Calculated properties

CoPt$_2$NiSi$_2$ [#160], +1.5% (0001) biaxial strain, out-of-plane dimension fixed by DFT-r2SCAN -> calculated band-gap energy 0.00 eV
antiperovskite Y$_3$SnC by DFT-PBEsol (remark: without LO-TO splitting) -> highest optical phonon frequency at Γ 427 cm^-1